First-principles data

ωB97X-D3(BJ) predicts that gaseous V(vinyl)Cl3 (name: trichloro(vinyl)vanadium) has a largest Cl-V-Cl angle of 118 degrees.